First-principles data

formula  symmetry  case  functional  result  expt.
GaISb  P-3m1  -  rev-vdW-DF2  mean atomic volume 31.2 Å³ per atom  -
AsGaP<sub>2</sub>Sb<sub>2</sub>  P3m1  keeping the In<sub>2</sub>GaP<sub>2</sub>As lattice  PBEsol  theoretical bandgap energy 0.00 eV  -
lead cadmium sulfide PbCdS<sub>2</sub>  P3m1  4 GPa  PBEsol  electron effective mass 0.36 mₑ  -
Fe-Sn compound Fe<sub>3</sub>Sn  Fm-3m  FM spin arrangement  r2SCAN  N(E) within ~0.4 eV of E<sub>F</sub> 0.814 states/eV per atom; spin polarization near the Fermi level -60.23 %; max. atomic spin moment m<sub>s</sub> 2.788 Bohr magnetons  Fe3Sn (D0_19, P63/mmc): ordered moment = 2.27 μB (for Fe, 77 K)
cadmium magnesium oxide CdMg<sub>4</sub>O<sub>5</sub>  I-4m2  biaxially strained by -2.4% in the (001) plane, cell otherwise fixed  PBEsol  average nearest-neighbour interatomic distance 1.968 Å; smallest first-neighbour distance of cadmium 2.159 Å; longest Cd–neighbour distance in the first coordination sphere 2.159 Å  -
Mn-Fe-Co-Ni compound MnFeCoNi  Pmm2  -  PBEsol  N(E) within ~0.4 eV of E<sub>F</sub> 1.257 states/eV per atom; max. atomic spin moment m<sub>s</sub> 2.328 Bohr magnetons  -
Ru-Ni-Al compound RuNiAl<sub>2</sub>  P4/mmm  ε = +1.6% along [001], all other strain components zero  PBE  lowest Γ-point phonon frequency excluding acoustic modes (imaginary reported as negative) 154.2 cm⁻¹  -
MgSe2O5  C2/c  -  LDA  directional harmonic mean hole mass ⟨1/m<sub>h</sub>*⟩⁻¹ 1.922 mₑ  -